Simulation summary

Within r²SCAN+rVV10, the reaction Co* + 2 HCl(g) + NH3(g) → CoCl2(NH3)(g) + H2(g) at the added Co atom (originally bonded to 3 Co) on Co(0001) with an adatom (1.31 nm² cell) (remark: not checked against measurements) is found to have an energy change of the overall reaction per etched atom of -1.18 eV.
the gas-phase dissociative ionization e⁻ + Zr(NMe2)2(OH)2 → Zr(NMe2)2(OH)⁺ + OH + 2 e⁻ was studied in B2GP-PLYP-D3(BJ)//ωB97X-D3(BJ) (remark: not checked against measurements), where its thermochemical threshold at 0 K equals 10.88 eV.
Within HSE06 on r²SCAN geometries, a Ga atom (bonded to 4 O; 2.45 Å from the defect) at interstitial H (charge -1; as H on metal; nearest metals Ga at 1.6 Å, Ga at 2.5 Å, Zn at 2.8 Å, Zn at 2.9 Å and Zn at 3.4 Å) in amorphous In-Ga-Zn oxide (In:Ga:Zn = 1:3:2) (remark: such values missed their lab check; a learned potential made the glass; usually not the lowest form at this charge; includes a lasting rearrangement of the glass) is found to have a ⁷¹Ga quadrupole coupling C_Q (eQV_zz/h) of 14.2 MHz.
Dissolved Ge in CoSi₂ (cobalt disilicide) (space group Fm3̄m) (chemical potentials bounded by the elemental phases or spontaneous vacancy formation, competing compounds not considered) was studied in RPBE on r²SCAN geometries (remark: not checked against measurements; a lower, disordered structure isn't counted; this route is in doubt), where its Co-rich equilibrium activation enthalpy of interstitial diffusion, with its most stable site as the zero of energy equals 4.51 eV and its Si-rich equilibrium activation enthalpy of interstitial diffusion, with its most stable site as the zero of energy equals 3.90 eV.
Within harmonic transition-state theory on rev-vdW-DF2, the transfer of one oxygen atom from adsorbed MoO₂ to the Mo/N-terminated β-Mo₂N(001) surface to leave adsorbed MoO (remark: this method missed its lab check on barriers) is found to have a log10 of the forward rate constant in s⁻¹ at 200 °C of -6.6, a log10 of the forward rate constant in s⁻¹ at 300 °C of -3.1, a log10 of the forward rate constant in s⁻¹ at 400 °C of -0.7 and a log10(k_rev/s⁻¹) at 300 °C, per site at unit coverages of 9.6.
The reaction [C6H5N]H* + MoCp2H2 → [C6H5N]MoH(C5H5)2* + H2 (MoCp2H2 = bis(cyclopentadienyl)dihydridomolybdenum) at a full inhibitor layer of aniline (bound by aniline + OH* → C6H6N* + H2O; 4.5 per nm²) on a-Al₂O₃ slab with 7.2 surface OH per nm² (1.11 nm² surface unit cell, gas-phase pressure of 10 Pa) was studied in transition-state theory on r²SCAN+rVV10 (remark: not checked against measurements; from a constrained structure, not a true saddle; one patch of a glass that a learned potential made; the final products' energy is unknown; the slab has a lower form; with estimated vibrations), where its log10 of the net turnover frequency in s⁻¹ at 150 °C, neglecting competing reactions equals -71.8, its log10 of the net turnover frequency in s⁻¹ at 250 °C, neglecting competing reactions equals -58.2 and its log10 of the net turnover frequency in s⁻¹ at 350 °C, neglecting competing reactions equals -49.0.
The vacancy–vacancy complex (VO–VO) in InGaZnO₄ (indium gallium zinc oxide) (space group P2/m) (ordered-cation model, O site with local environment Ga×2, Zn×2, mean 1.99 Å, and O site with local environment Ga×2, Zn×2, mean 1.99 Å, N↑ − N↓ equivalent to 1 μB at q = +1 and 0 μB at q = 0, q = +1 not in its lowest-energy configuration but a metastable one) was studied in HSE06 (remark: one charge is never the lowest (negative U); such barriers missed their lab check, and real ones can be far lower), where its electron capture barrier E_b (classical, CCD, initial charge state q = +1) equals 0.02 eV, its nonradiative electron capture barrier in the Marcus approximation, charge state +1 before capture equals 0.02 eV, its classical hole-capture energy barrier from the crossing of the configuration-coordinate curves, initial charge 0 equals 0.43 eV and its Marcus-theory energy barrier to hole capture, initial charge 0 equals 0.34 eV.
the gas-phase reaction AlMe2(OSiH3) → AlMe(OSiH3) + Me was studied in ωB97M(2)//PBE0-D3(BJ) (remark: not checked against measurements), where its bond dissociation enthalpy (BDE) at 298 K equals 351.3 kJ/mol.
An In atom (bonded to 5 O; 3.52 Å from the defect) at an O vacancy holding one H (charge -1; as H on metal; the missing O was bonded to 4 In; nearest metals In at 2.0 Å, In at 2.1 Å, In at 2.2 Å, In at 2.8 Å and Ga at 3.3 Å) in amorphous oxide of In and Ga in the atomic ratio 1:2 was studied in LAK on r²SCAN geometries (remark: such values missed their lab check, which had only other elements; a learned potential made the glass; metals trap two of the electrons, and in HSE06 such forms are almost never as stable as charge +1), where its ¹¹⁵In NQCC (C_Q) equals 69 MHz.
the gas-phase reaction InH3(OH2) → InH3 + H2O was studied in ωB97M(2)//PBE0-D3(BJ) (remark: this method missed its lab check), where its bond dissociation enthalpy (BDE) at 298 K equals 44.6 kJ/mol.
Within rev-vdW-DF2//PBE0-D3(BJ), the gas-phase reaction Al(dmap)Cl2 → Al(CH3N(CH2)CH3)Cl2 + CH3CHO (dmap: 1-dimethylamino-2-propoxide) (remark: the same calculation in ωB97M-V missed its lab check on main-group barriers; the saddle lies below the separated products) is found to have an enthalpy barrier at 298 K for one step of 238.8 kJ/mol.
A copper-for-cadmium substitution (CuCd) in wurtzite cadmium(II) selenide (space group P6₃mc) was studied in HSE06 (remark: a further charge may be stable; this method missed its lab check), where its maximum stable charge state equals 0.00 e and its lowest stable charge state q equals -1 e.
Within RPBE on r²SCAN geometries, dissolved Ag in TaSi₂ (tantalum disilicide) (space group P6₂22) (chemical potentials bounded by the elemental phases or spontaneous vacancy formation, competing compounds not considered) (remark: the same calculation in r2SCAN missed its lab check; this route is in doubt) is found to have a Ta-rich equilibrium activation enthalpy of diffusion via V_Ta, with its most stable site as the zero of energy of 10.65 eV and an equilibrium activation energy for diffusion by the Ta vacancy mechanism, relative to its most stable site (Si-rich limit) of 7.31 eV.
a Ga dangling bond (back-bonds to two As and one O) near Al₂O₃ on In₀.₅Ga₀.₅As(001) with a cation-terminated surface (0.5 Å into the In0.5Ga0.5As from interface 2, the lower cation-terminated (001) face of In0.5Ga0.5As against Al2O3, total charge +1, reaction: Ga-H + H in a bond of the channel → bare Ga + H2) was studied in r²SCAN (remark: one path at one site in one model; the bonds that change differ from those named; not checked against measurements), where its forward activation energy equals 0.85 eV, its reverse activation energy equals 1.03 eV and its total-energy change from initial to final state equals -0.18 eV.
gaseous PhEt (10 Pa in 100 Pa of N2, PhEt: ethylbenzene) was studied in unimolecular rate theory on r²SCAN-D4//PBE0-D3(BJ) (remark: the same calculation in ωB97M-V missed its lab check on main-group rates; faster routes may be missing), where its upper-limit log10 k_tot (k_tot in s⁻¹), single-step unimolecular dissociation, all channels, 100 °C equals -21.7, its upper-limit log10 k_tot (k_tot in s⁻¹), single-step unimolecular dissociation, all channels, 200 °C equals -13.1, its upper-limit log10 k_tot (k_tot in s⁻¹), single-step unimolecular dissociation, all channels, 300 °C equals -7.6, its upper-limit log10 k_tot (k_tot in s⁻¹), single-step unimolecular dissociation, all channels, 400 °C equals -3.6 and its temperature giving an upper bound of 0.01 s⁻¹ on the total first-order rate constant for one-step unimolecular decomposition equals 455 °C.
Within r²SCAN, a titanium-for-aluminum substitution (TiAl) in wurtzite aluminium nitride (uncharged, spin magnetic moment 1 μ_B) is found to have an off-center displacement of Ti of 0.12 Å.
Within scalar-relativistic r²SCAN, an isolated pair of neutral O and Cs atoms (lowest electronic state found) is found to have an E_HOMO at R = 1.8 Å of -4.82 eV and an E_HOMO at R = 2 Å of -4.97 eV.
adsorbed CO on the Al/Ni-terminated (110) surface of NiAl (slab area 0.94 × 10⁻¹⁴ cm² per cell) was studied in rev-vdW-DF2, where its surface work function at 12.8 adsorbates/nm² equals 5.60 eV and its average QTAIM (Bader) charge per adsorbate at 12.8 nm⁻² equals -0.32 e.
An O atom (bonded to 1 Si at 1.59 Å and 1 Hf at 2.10 Å with an angle of 127°; 0.6 Å into the amorphous HfO2 from the interface) in a stack of amorphous HfO2 on amorphous SiO2 was studied in HSE06 (remark: one small model of the interface), where its q_O (IAO, ground state) equals -0.91 e.
Cr on Si's site in 3C-SiC (space group F-43m) was studied in r²SCAN with HSE06 band edges (remark: this method missed its lab check on levels), where its ZPL position for electron capture by a center of charge +1 equals 1.64 eV, its E_rel (e⁻ capture at q = +1) equals 0.34 eV, its ⟨ħω⟩ (e⁻ capture, initial q = +1) equals 93 meV, its lower bound on the Huang–Rhys factor S for electron capture in charge state +1 equals 3.7, its classical activation energy for non-radiative electron capture by a centre of charge +1 equals 1.24 eV and its photoluminescence linewidth at room temperature for recombination of a conduction-band electron with the defect in charge state +1 equals 0.43 eV.
the PH₃ adsorption complex on clean Ti(0001) (coverage 0.84 per nm², reacted: split into P (on Ti) and 3 × H (on Ti), 3 P-H bonds opened) was studied in r²SCAN+rVV10 (remark: the slab's magnetism is unchecked; the slab's magnetism is probably much exaggerated; some Bader basins are ill defined), where its q_Bader(adsorbate), summed over its original atoms equals -3.57 e.
The reaction Hf(MeCp)2Me(OMe) → Hf(MeCp)2(OMe)* + Me* (Hf(MeCp)2Me(OMe) = methoxo(methyl)bis(methylcyclopentadienyl)hafnium) on amorphous WO₃ with 4.1 OH/nm² (model of the native oxide on W) (1.46 nm² of surface per supercell) was studied in r²SCAN+rVV10 (remark: one patch of a glass that a learned potential made), where its Hf–O separation at the saddle point for the bond that forms equals 2.29 Å, its C–W separation at the saddle point for the bond that forms equals 2.83 Å, its d_TS(Hf–C) of the bond cleaved in the reaction equals 2.43 Å and its TS imaginary frequency (lower bound) equals 71 cm^-1.
Within LDA, polar orthorhombic (Pca21) HfO2 with Sr on 3.12% of the cation sites and compensating vacancies on 1.56% of the O sites (stress-free, one quasi-random Hf31SrO63 cell) is found to have an average low-frequency dielectric constant at constant strain of 21.2, a long-axis (a) static dielectric constant, strain-clamped of 19.1, a static dielectric tensor component ε_22 at constant strain of 22.8 and an ε_c at fixed strain (static, polar axis) of 21.6.
Within rev-vdW-DF2 on r²SCAN+rVV10 geometries, one K atom on free-standing graphene with a Stone-Wales defect (remark: the same calculation in r2SCAN+rVV10 missed its lab check) is found to have a depth of the deepest binding site below the free-atom energy (positive if bound) of 1.67 eV, an E_TS (through-sheet penetration, free atom = 0) of 10.13 eV, an energy change from an adatom on the pristine sheet to the most stable site of -0.42 eV and a transition-state energy for passing through the sheet, relative to an adatom on the pristine sheet of 11.38 eV.